Computed values

Crystal, Case, Method, Remark, "Energy of the transition state less that on the clean surface, both relative to the gas [eV]"
dissociation of Ta(CH3)3Cl2* into Ta(CH3)3Cl* and Cl* on the Al-terminated Al3Ta(110) surface precovered with 17.2 Al atoms/nm², lateral cell area: 1.4 nm², r²SCAN+rVV10//rev-vdW-DF2, the same calculation in rev-vdW-DF2 missed its lab check on clean surfaces' barriers; it binds differently on the clean surface, 0.10